Computed values

monoclinic C20H8S2 in P21/c, monoclinic, under 3 GPa | r2SCAN+D3(BJ) | lowest zone-center optical phonon frequency (negative if imaginary) 34.58 cm^-1
trigonal Ti2SiWC4 in P3m1, trigonal | DFT (PBEsol) | B0 201 GPa
rhombohedral Sc4Ag2LiAl in R-3m, rhombohedral | hybrid DFT (HSE06) | formation enthalpy -0.24 eV atom⁻¹
zinc blende SnC | DFT (PBEsol) | E − E(P3m1) 1.60 meV atom⁻¹
C4H3Cl2NS in P21/c, at 1.5 GPa | MS2 | calculated minimum direct energy gap 3.256 eV
monoclinic KHf2PbO6 in C2/c, monoclinic | MACE-MPA-0 (machine-learned potential) (remark: without LO-TO splitting) | maximum zone-center phonon frequency (no LO-TO splitting) 712 cm^-1
tetragonal HgCdTeSe in P4/mmm, tetragonal | DFT (r2SCAN) | ρ 8.332 g cm⁻³ | mean nearest-neighbour (NN) spacing 2.936 angstrom | length of lattice vector a 4.151 angstrom | unit cell dimension c 6.008 angstrom | mean bond length between the Hg site and its 6 nearest neighbours 2.958 angstrom
ZnInPTe in R3m | DFT (r2SCAN) | direction-averaged hole mass mh (harmonic mean) 0.196 m0 | VRH shear modulus G 29.15 GPa | Young's modulus (Voigt–Reuss–Hill average) 75.03 GPa | elastic stiffness c11 106.3 GPa | elastic stiffness c12 39.34 GPa
tetragonal Mo2B, uniaxial [001] strain of +0.5% | DFT (LDA) | N(E) within ~0.2 eV of EF 0.715 states/eV per atom
tetragonal CaIn2Se4 in P-42m, tetragonal | DFT (PBEsol) | formation enthalpy -0.83 eV atom⁻¹
monoclinic HfPd2Se6 in C2/m, monoclinic, +2% biaxial (010) strain at constant perpendicular cell length | hybrid DFT (HSE06) | calculated bandgap 0.50 eV
monoclinic Cu2ZrTe3 in P21/m, monoclinic | rVV10 | N(E) within ~0.4 eV of EF 0.182 states/eV per atom
hexagonal La2O3 in P-3m1, +5.4% shear strain between [11-20] and [1-100] | DFT (PBEsol) | calculated bandgap 3.65 eV [measured: unstrained La2O3 (P-3m1): band gap 6.0 eV (indirect, approximate)]
triclinic C2H4FNS in P-1, triclinic, under 3 GPa | HSE06+D3 | mean atomic volume 9.6 A^3/atom
Zr3VCN3 in P4/mmm | MACE-MPA-0 (machine-learned potential) (remark: not the ground state) | B0 243 GPa
cubic CsPbBr3, uniaxial [110] strain of +1% | SCAN | CBM effective mass 0.22 m0